Computed values

With r2SCAN, we obtain for an O atom (bonded to 2 Ga and 2 Zn; to 1 Ga and 2 Zn without the defect; 3.99 Å from the defect) at interstitial H (charge +1; as a hydroxyl; nearest metals Ga at 2.5 Å, Zn at 2.6 Å, Ga at 3.2 Å, Zn at 3.3 Å and Ga at 3.3 Å) in amorphous Ga-Zn-O with Ga:Zn = 2:1 (remark: such values missed their lab check; a learned potential made the glass; includes a lasting rearrangement of the glass) a ¹⁷O C_Q of 3.13 MHz and an asymmetry parameter of the nuclear quadrupole interaction of 0.78.
Calculations on an O atom (bonded to 2 In and 1 Ga; 3.78 Å from the defect) at interstitial H (charge +1; as a hydroxyl; nearest metals Ga at 2.4 Å, Ga at 2.5 Å, In at 2.7 Å, Ga at 2.9 Å and Ga at 3.0 Å) in amorphous 2:3:1 indium-gallium-zinc oxide with LAK on r2SCAN geometries (remark: such values missed their lab check; a learned potential made the glass) yield a ¹⁷O C_Q of 5.78 MHz.
With r2SCAN, we obtain for an O atom (bonded to 2 In and 1 Ga; to 3 In and 1 Ga without the defect; 2.82 Å from the defect) at interstitial H (charge -1; as a hydroxyl; nearest metals Ga at 2.4 Å, In at 2.5 Å, In at 2.8 Å, In at 3.0 Å and In at 3.6 Å) in amorphous 3:2:1 indium-gallium-zinc oxide (remark: such values missed their lab check; a learned potential made the glass; it may ionize in a larger cell; metals trap two of the electrons, and in HSE06 such forms are almost never as stable as charge +1; the sign means little, as η is near 1) a ¹⁷O C_Q of 2.90 MHz and an asymmetry parameter of the nuclear quadrupole interaction of 0.97.
With r2SCAN with semicore states, we obtain for an O atom (bonded to 2 Ga at 1.78 to 1.80 Å) in amorphous In-Ga oxide (In:Ga = 1:5) (defect-free, quenched sample 3) (remark: such values missed their lab check; a learned potential made the glass) a ¹⁷O C_Q of 4.48 MHz.
Calculations on an O atom (bonded to 2 Ga and 2 Zn; to 2 Ga and 1 Zn without the defect; 2.67 Å from the defect) at interstitial H (charge -1; as a hydroxyl; nearest metals Ga at 2.3 Å, Ga at 2.6 Å, Ga at 2.7 Å, Zn at 3.0 Å and Ga at 3.2 Å) in amorphous Ga-Zn-O with Ga:Zn = 5:1 with HSE06 on r2SCAN geometries (remark: such values missed their lab check; a learned potential made the glass; metals trap two of the electrons; includes a lasting rearrangement of the glass) yield a ¹⁷O C_Q of -3.29 MHz.
With HSE06 on r2SCAN geometries, we obtain for an O atom (bonded to 2 In and 1 Zn; to 3 In and 1 Zn without the defect; 3.00 Å from the defect) at an O vacancy holding one H (charge +1; as H on metal; the missing O was bonded to 1 In and 3 Zn; nearest metals Zn at 1.9 Å, Zn at 1.9 Å, In at 2.4 Å, Zn at 2.8 Å and In at 3.0 Å) in amorphous In-Zn-O with In:Zn = 1:2 (remark: such values missed their lab check; a learned potential made the glass; includes a lasting rearrangement of the glass) a ¹⁷O C_Q of -3.73 MHz.
With HSE06 on r2SCAN geometries, we obtain for an O atom (bonded to 2 In and 2 Zn; 3.98 Å from the defect) at interstitial H (charge -1; as a hydroxyl; nearest metals In at 2.4 Å, In at 2.5 Å, Zn at 2.6 Å, In at 2.7 Å and In at 2.8 Å) in amorphous In-Zn oxide (In:Zn = 2:1) (remark: such values missed their lab check; a learned potential made the glass; it may ionize in a larger cell; metals trap two of the electrons, and in HSE06 such forms are almost never as stable as charge +1; includes a lasting rearrangement of the glass) a ¹⁷O C_Q of 2.52 MHz.
With LAK on r2SCAN geometries, we obtain for an O atom (bonded to 3 Ga at 1.83 to 2.16 Å) in amorphous Ga2O3 (defect-free, quenched sample 6) (remark: such values missed their lab check; a learned potential made the glass) a ¹⁷O C_Q of 4.20 MHz.
Calculations on an O atom (bonded to 3 In; 2.88 Å from the defect) at interstitial H (charge -1; as H on metal; nearest metals In at 1.8 Å, In at 3.1 Å, In at 3.4 Å, In at 3.5 Å and In at 3.5 Å) in amorphous 4:1:1 indium-gallium-zinc oxide with HSE06 on r2SCAN geometries (remark: such values missed their lab check; a learned potential made the glass; usually not the lowest form at this charge) yield a ¹⁷O C_Q of 5.39 MHz.
With LAK on r2SCAN geometries, we obtain for an O atom (bonded to 1 Ga and 2 Zn at 1.83 to 1.98 Å) (the lower in coupling of 2 such) in amorphous Ga-Zn-O with Ga:Zn = 1:5 (defect-free, quenched sample 5) (remark: such values missed their lab check; a learned potential made the glass) a ¹⁷O C_Q of -4.71 MHz.
Calculations on an O atom (bonded to 1 In, 1 Ga and 1 Zn; 3.51 Å from the defect) at interstitial H (charge -1; as a hydroxyl; nearest metals Zn at 2.5 Å, In at 2.7 Å, Zn at 2.7 Å, Zn at 2.8 Å and In at 3.1 Å) in amorphous 2:1:3 indium-gallium-zinc oxide with LAK on r2SCAN geometries (remark: such values missed their lab check; a learned potential made the glass; metals trap two of the electrons, and in HSE06 such forms are almost never as stable as charge +1; includes a lasting rearrangement of the glass) yield a ¹⁷O C_Q of 4.82 MHz.
With HSE06 on r2SCAN geometries, we obtain for an O atom (bonded to 3 In and 1 Ga; 3.78 Å from the defect) at an O vacancy holding one H (charge +1; as H on metal; the missing O was bonded to 4 In; nearest metals In at 2.0 Å, In at 2.2 Å, In at 2.3 Å, In at 2.6 Å and In at 3.6 Å) in amorphous In-Ga-O with In:Ga = 2:1 (remark: such values missed their lab check; a learned potential made the glass) a ¹⁷O C_Q of -2.00 MHz.
Calculations on an O atom (bonded to 3 In; 3.09 Å from the defect) at an O vacancy (charge +2; the missing O was bonded to 3 In; nearest metals In at 2.3 Å, In at 2.4 Å, In at 2.4 Å, In at 3.2 Å and In at 3.5 Å) in amorphous In-Zn-O with In:Zn = 5:1 with HSE06 on r2SCAN geometries (remark: such values missed their lab check; a learned potential made the glass) yield a ¹⁷O C_Q of 5.12 MHz.
Calculations on an O atom (bonded to 2 In and 1 Ga; to 2 In, 1 Ga and 1 Zn without the defect; 3.99 Å from the defect) at interstitial H (charge -1; as H on metal; nearest metals Ga at 1.7 Å, Zn at 1.8 Å, Ga at 2.8 Å, Ga at 3.0 Å and Ga at 3.1 Å) in amorphous 1:4:1 indium-gallium-zinc oxide with LAK on r2SCAN geometries (remark: such values missed their lab check; a learned potential made the glass; usually not the lowest form at this charge) yield a ¹⁷O C_Q of 4.38 MHz.